## amorphous InGaZnO4 (cooled at 3 K/ps), O atom (bonded to 1 In, 2 Ga and 1 Zn; 3.53 Å from the defect) at interstitial H (charge -1; as a hydroxyl; nearest metals Zn at 2.5 Å, Ga at 2.7 Å, Ga at 2.8 Å, Zn at 2.8 Å and In at 2.9 Å)
HSE06 on r2SCAN geometries results
remark: such values missed their lab check; a learned potential made the glass; metals trap two of the electrons, and in HSE06 such forms are almost never as stable as charge +1
nuclear quadrupole coupling constant C_Q of ¹⁷O: 3.02 MHz